Computed values

Formula	Case	Theory	Remark	Smallest bond length d(O–Al) [angstrom]	Longest O–Al bond [angstrom]	O–Ti bond length to the adsorbate [angstrom]
OH-terminated amorphous Al2O3 (7.2 OH nm⁻²)	surface O atom (bonded to 3 Al, and to Ti of the adsorbate; 2.2 Å below the adsorbate-free surface's top heavy atom) beside intact adsorbed Ti(OMe)4, 0.90 nm⁻² coverage	r2SCAN+rVV10	one small patch, and a learned potential made the glass; the surface is metastable, as it has a lower form	1.82	2.04	2.36